DFT results

Crystal & Space group & System & Theory & Volume per atom [Å³ per atom] \\
\hline
Ti3V2Si3 & P63/mcm & +1.5% biaxial strain in the (10-10) plane & r²SCAN & 14.5 \\
Cd$_2$ZnS$_3$ & P3m1 & - & MACE-MPA-0 (machine-learned potential) & 24.2 \\
Fe$_6$Co & C2/m & (001) in-plane biaxial strain of +1.6% & GGA-PBE & 11.8 \\
MnFePd$_3$Co$_3$ & P2/m & - & MACE-MPA-0 (machine-learned potential) & 13.3 \\